Computed values

V4IrCr3Ca8O24 (space group P-1, No. 2) / r2SCAN+U / calculated energy band gap 0.66 eV
Ge31Si (space group R-3m, No. 166) / r²SCAN / G-modulus 56 GPa / modulus of elasticity 133 GPa
OF6C (space group Imm2, No. 44) / HSE06+D3 / net spin moment 0.00 μB/atom
(023) Ta16TiZr3N24 surface (space group C2/m, No. 12) / r²SCAN / surface energy σ 2.21 J/m2
chalcopyrite CdSiAs2 (space group I-42d, No. 122), temperature: 300, grain: 50 / Boltzmann equation in r2SCAN / average κ_L at 300 K (BTE, r2SCAN) 7.71 W m-1 K-1 / minimum over directions of the lattice thermal conductivity κ_l at 300 K from r2SCAN Boltzmann transport 7.16 W m-1 K-1 / κ_ph anisotropy ratio (max/min, 300 K, r2SCAN-BTE) 1.12 / average relative linewidth ⟨Γ/ω⟩ at 300 K from the r2SCAN phonon Boltzmann equation 1.00 % / Wigner coherence term as a fraction of the total lattice thermal conductivity at 300 K (r2SCAN, Boltzmann transport) 1.52 % / mean phonon thermal conductivity κ_ph at 300 K and 50 nm grain size calculated with the r2SCAN functional 2.4 W m-1 K-1
ScSrSi (space group P4/nmm, No. 129) / GGA-PBEsol / mass density 3.38 g/cm³ / signed distance to the hull of all other phases (positive above) 99 meV atom⁻¹ / total density of states (TDOS) at E_F 1.12 per eV per atom
YAg3OBr4 (space group P4/nmm) / r²SCAN / mass density 5.99 g/cm³ / signed distance to the hull of all other phases (positive above) 19 meV atom⁻¹ / crystal binding energy relative to isolated atoms 3.68 eV/atom
NbMnBO5 (space group P-1, No. 2) / r2SCAN+U / mass density 4.54 g/cm³ / signed distance to the hull of all other phases (positive above) 84 meV atom⁻¹
AlZnAsSe (space group R3m, No. 160) / HSE / calculated energy band gap 2.47 eV
(11-22) Zn2Nb surface (space group P63/mmc, No. 194) / r²SCAN / surface energy σ 2.10 J/m2
rutile-type ZrO2 / r²SCAN / G-modulus 99 GPa / modulus of elasticity 257 GPa [expt.: ZrO2 (baddeleyite, P21/c): shear modulus = 97 GPa; ZrO2 (phase not stated): Young's modulus = 200 GPa]
ThMo2O8 (space group P-3m1) / r²SCAN / G-modulus 11 GPa / modulus of elasticity 29 GPa
MgK2SiO4 (space group Pca21, No. 29), temperature: 300 / Boltzmann equation in r2SCAN+rVV10 / average relative linewidth ⟨Γ/ω⟩ at 300 K from the r2SCAN phonon Boltzmann equation 9.60 %
Fe7Te6 (space group Cmm2, No. 35), double counting: fixed, bands: r2scan, kelvin: 600 / r2SCAN+DMFT at 600 K with a fixed double counting / sensitivity of the electrical resistivity to a factor-of-ten decrease in the assumed scattering rate 1 % / DMFT-calculated S²/ρ in the PM phase at 600 K 0.5 μW/(cm K²) / κ_e(600 K) from paramagnetic DMFT 3.7 W m-1 K-1
IrTe3 (space group P21/c, No. 14) / r2SCAN+rVV10 / G-modulus 46 GPa / modulus of elasticity 114 GPa
W6O15N (space group Pmma, No. 51) / r2SCAN, for the best-conducting or the mean polarisation / E_pl of the lowest plasmon mode (best-conducting or average polarization) 2.30 eV